AsLa4Te3 [R-3m] by r²SCAN+rVV10 => stiffness coefficient c11 103 GPa, stiffness coefficient c12 31.9 GPa, stiffness coefficient c13 52.4 GPa, stiffness coefficient c33 84.4 GPa, stiffness coefficient c44 51.9 GPa, stiffness coefficient c14 -24.7 GPa
Be13Eu [Fm-3c] by r2SCAN => incompressibility 103 GPa
S4SnZn2 [I-42m] by r2SCAN => average Bader volume of Zn 13.3 Å3, average Bader volume of Sn 18.2 Å3, average Bader volume of S 28.2 Å3
NdP5O14 [P21/c] by r2SCAN => electron density-of-states effective mass 0.57 m_0, effective density of states for electrons at T = 300 K 1.1e+19 per cm³, energy distance from the lowest conduction band to the next 0.33 eV, hole effective mass mp* 26 m_0, valence-band density-of-states effective mass 11 m_0, effective valence band density of states (300 K) 9.7e+20 per cm³
Na3O6RuZn2 [C2/m] by r2SCAN => b-axis hole mass mh,b 2.1 m_0, hole effective mass mh* at 2° from [100] 3.0 m_0, hole effective mass at 2 degrees from the direction perpendicular to the ab plane 42 m_0
MgRhSr2Zn6 [R-3m] by r2SCAN => dNN(Rh–Zn) 2.44 Å, dNN(Mg–Rh) 2.58 Å, dNN(Sr–Zn) 3.30 Å
Ag2BiF8Zn [P2/m] by r2SCAN => Ag 4d orbital occupancy per atom 9.6, Ag 4d-band center vs. VBM (occupied states) -1.72 eV, Bi 6s orbital occupancy per atom 1.9, Bi 6s-band center vs. VBM (occupied states) -8.31 eV, Bi 6p orbital occupancy per atom 1.0, Bi 6p-band center vs. VBM (occupied states) -5.01 eV
YZnAl [Pnma] by r2SCAN => modulus of elasticity in shear 57.7 GPa, modulus of elasticity 138 GPa, Poisson coefficient 0.20, crystal density 4.92 g/cm^3, bulk modulus 75.3 GPa, universal anisotropy index A^U 0.18
Al2B28Zn [P1] by r2SCAN => hole mass 13° off [1−10] 0.70 m_0, hole effective mass at 13 degrees from the direction perpendicular to the ab plane 1.0 m_0, hole mass 5° off [110] 2.7 m_0
HfN2TeTh [P21/m] by r2SCAN => energy above the convex hull 14 meV atom⁻¹, E_coh 6.68 eV/atom, crystal density 8.81 g/cm^3, formation energy with SOC -1.845 eV/atom
Ca2Ni3Sn2 [Pmma] by r2SCAN => average Bader volume of Ca 15.0 Å3, average Bader volume of Ni 17.1 Å3, average Bader volume of Sn 31.2 Å3
In3Pd4SnSr2 [P-4m2] by r2SCAN => perceptual lightness L* 88, a* coordinate in CIELAB color space -4, color parameter b* 17, CIELAB chroma C* 18
Au2ORb4 [I4/mmm] by r2SCAN => dNN(Rb–O) 2.68 Å, dNN(Rb–Au) 3.52 Å
AuC2SV4 [P-6m2] by r2SCAN => real permittivity ε′ at 633 nm -1.6, Im(ε) at 633 nm 25
BaNi5Sn2 [Immm] by r2SCAN => mean atoms-in-molecules (AIM) charge on Ba 1.15 e, mean atoms-in-molecules (AIM) charge on Ni -0.28 e, mean atoms-in-molecules (AIM) charge on Sn 0.12 e
Ru6AlSi5 [Immm], 99Ru Mössbauer spectrum by r2SCAN => average isomer shift relative to Ru metal -0.44 mm/s
LaPd5Au2 [I4/mmm] by r2SCAN => electronic density of states N(EF) with SO coupling 0.27 per eV per atom
CsF3Pu [C2/m] by r2SCAN => energy separation to the next valence band of the same spin 0.22 eV
lithium superoxide (LiO2) [Pbca] by HSE06 => calculated direct band gap 1.84 eV, calculated band gap with SOC 1.84 eV
AgOP2Y2 [C2/m] by r2SCAN => electron effective mass me* along the b direction 0.16 m_0, electron effective mass along a direction 6° from the reciprocal axis c* 0.30 m_0, me* (6° from [100]) 4.2 m_0
B2Nb2Ru5Zr [Cmmm], 99Ru Mössbauer effect by r2SCAN => average isomer shift relative to Ru metal -0.11 mm/s
AsLa2P3Pd4 [P-4m2] by r2SCAN => perceptual lightness L* 71, a* coordinate in CIELAB color space -2, color parameter b* 0.00, CIELAB chroma C* 2
Cu11GaLa [C2/m] by r2SCAN => real permittivity ε′ at 633 nm -12, Im(ε) at 633 nm 15
CuAu-ordered Ga0.5Al0.5N by r2SCAN => EFG tensor eigenvalue Vzz for Ga -1.01 ×10²¹ V/m², quadrupole asymmetry parameter for gallium 0.00, magnitude of the Ga quadrupole coupling constant 4.17 MHz, maximum gallium nuclear quadrupole resonance (NQR) frequency 2.09 MHz, EFG tensor eigenvalue Vzz for Al 0.45 ×10²¹ V/m², quadrupole asymmetry parameter for aluminum 0.00